Computed values

* ZrPt2S2Te4 [P3m1], I substituting for S (site 2 of 2), 1 in 8: rev-vdW-DF2 substitution energy 0.41 eV
* β-InSe [P63/mmc], substitutional Au on the In site (AuIn), 1 out of 16: r2SCAN+D3(BJ) (remark: doubtful) substitution energy 2.22 eV
* V5S4 (vanadium sulfide) [I4/m], substitutional Na on the vanadium site (Na_V) (7-fold site), 1 out of 15: r2SCAN substitution energy 1.43 eV
* intermetallic Ca3Mg7In4 [P-1], substitutional Y on the Ca site (YCa) (18-fold site), 1 out of 6: r2SCAN substitution energy -0.15 eV